{"formula": "Mg3Fe3(PO4)4", "sg": "P1", "case": "(010) surface", "xc": "r2SCAN meta-GGA", "surface energy [J/m²]": 0.7}
{"formula": "tetragonal MgHgSi2As4(101)", "sg": "I-4", "xc": "r2SCAN meta-GGA", "remark": "may be polar", "surface energy [J/m²]": 0.8}
{"formula": "Nb4CrSi3", "sg": "I4/mcm", "case": "(411) surface, no spin", "xc": "GGA-PBEsol", "surface energy [J/m²]": 2.6}
{"formula": "tetragonal Mn8Rh(110)", "sg": "I4/mmm", "xc": "r2SCAN meta-GGA", "surface energy [J/m²]": 1.9}
{"formula": "triclinic Ni7PtGe8(1-11)", "sg": "P-1", "case": "NM calculation", "xc": "r2SCAN meta-GGA", "surface energy [J/m²]": 1.4}
{"formula": "rhombohedral Cu3Mn3Te8(01-12)", "sg": "R-3m", "xc": "r2SCAN meta-GGA", "surface energy [J/m²]": 0.3}
{"formula": "Sc2BiSe", "sg": "R-3m", "case": "(10-14) surface", "xc": "r2SCAN meta-GGA", "surface energy [J/m²]": 0.5}
{"formula": "tetragonal YMn4In4Al4(111)", "sg": "I4/mmm", "xc": "r2SCAN meta-GGA", "surface energy [J/m²]": 1.1}
{"formula": "orthorhombic CoAsS(100)", "sg": "Pca21", "case": "NM calculation", "xc": "r2SCAN meta-GGA", "surface energy [J/m²]": 1.2}
{"formula": "cubic Mo3Os2C(110)", "sg": "P4132", "xc": "r2SCAN meta-GGA", "surface energy [J/m²]": 2.9}
{"formula": "monoclinic MgAl10O16(110)", "sg": "Cm", "xc": "r2SCAN meta-GGA", "remark": "may be polar", "surface energy [J/m²]": 1.7}
{"formula": "Th2PtAs2", "sg": "P63/mmc", "case": "(10-12) surface", "xc": "r2SCAN+rVV10", "surface energy [J/m²]": 1.5}
{"formula": "monoclinic Ca2NdTaO6(111)", "sg": "Pc", "xc": "r2SCAN meta-GGA", "surface energy [J/m²]": 1.3}
{"formula": "monoclinic CuIn5Te8(001)", "sg": "C2", "xc": "r2SCAN+rVV10", "remark": "may be polar", "surface energy [J/m²]": 0.6}
{"formula": "cubic TbBi(110)", "sg": "Pm-3m", "xc": "r2SCAN+rVV10", "surface energy [J/m²]": 0.7}
{"formula": "Mg4In3", "sg": "Immm", "case": "(112) surface", "xc": "r2SCAN meta-GGA", "surface energy [J/m²]": 0.6}